First-principles data

1. (11-20) In$_4$P$_3$As surface in No. 156, film thickness 10.5 Å: HISS computed direct gap E$_g$,dir 2.133 eV
2. (100) Zn$_3$Cd$_2$S$_5$ surface in No. 5, film thickness 17.6 Å: HSE06 computed direct gap E$_g$,dir 2.136 eV